Simulation summary

Within DD-RSH-CAM with spin-orbit coupling, Cs2RbHgH4F (#140) is found to have a computed smallest vertical gap relative to the band gap E_g, both from DD-RSH-CAM of 0.00 eV.
LiCa (#221) (wavelength: 633, thickness: 10) was studied in r2SCAN, from the optical spectrum, where its Drude plasma energy ħω_p equals 5.72 eV.
Ti2Ag2In (#139) was studied in r²SCAN, where its maximum atomic magnetic moment μ_max equals 0.98 Bohr magnetons, its volume magnetization μ_0M equals 0.00 T, its magnitude of the spin polarization at the Fermi level equals 0.0 % and its energy by which FM order is favored over the best competing order equals -16 meV per magnetic atom.
ThPd (#62) was studied in r²SCAN, where its computed energy gap equals 0.0 eV.
NbSe2Cl2 (#12) was studied in r2SCAN+rVV10, where its largest principal effective mass of holes equals 6.52 m0, its energy separation to the next band at the valence band maximum equals 1.11 eV, its minimum CB to CB+1 separation ΔE_min around the CBM equals 0.87 eV, its minimum VB1–VB2 splitting over states near the VBM equals 0.89 eV, its conduction-band effective mass in the lightest intralayer direction equals 0.36 m0 and its ratio of maximum to minimum in-plane electron effective mass equals 41.4.
Li4SiO4 (P42/m) was studied in r²SCAN, where its volume per atom equals 10 Å³ per atom.
Within r2SCAN+rVV10, ZrSF2 (#12) is found to have a ΔE_f of -3.1 eV/atom.
Within r2SCAN+rVV10, Pt2ScTe4I (P3m1) is found to have a volume per atom of 28 Å³ per atom.